Q: What does DFT-r2SCAN give for Mg-doped Σ7 (321)[-111] symmetric tilt grain boundary in fcc Ir (substituting for Ir 2.5 Å from the boundary plane, one solute atom per 0.83 nm²) (remark: this method missed its lab check)?
A: The segregation energy relative to a substitutional site in bulk Ir (negative = favorable segregation) is 0.10 eV.